DFT-r2SCAN predicts that a Zn atom (bonded to 4 O; 3.46 Å from the defect) at an O vacancy holding one H (charge +1; as H on metal; the missing O was bonded to 1 In, 2 Ga and 1 Zn; nearest metals Ga at 1.7 Å, In at 2.5 Å, Ga at 2.6 Å, Zn at 2.7 Å and Ga at 3.4 Å) in low-density a-InGaZnO₄ (ρ = 5.53 g/cm³) (remark: not checked against measurements; a learned potential made the glass; without the cell's charged background, about 0.2 eV higher per unit of positive charge; with the core hole its sign may differ) has an initial-state zinc 1s core-electron binding energy minus its mean value in the film without defects of -0.09 eV and a ΔE_B(Zn 1s, initial state) with respect to the same site in the defect-free cell of -0.07 eV.